Calculated properties

Within r²SCAN, hexagonal Mg2Zr2GaAl (space group P-6m2, No. 187) is found to have a bare plasma frequency ω_pl of 2.30 eV, a root mean square (RMS) electron velocity on the Fermi surface of 3.67 ×10⁵ m/s, a product of resistivity and mean free path of 37.2 ×10⁻¹⁶ Ω m², an ω_p,min of 2.15 eV, a largest principal plasma frequency of 2.56 eV and a ρλ along the most favorable axis of 32.9 ×10⁻¹⁶ Ω m².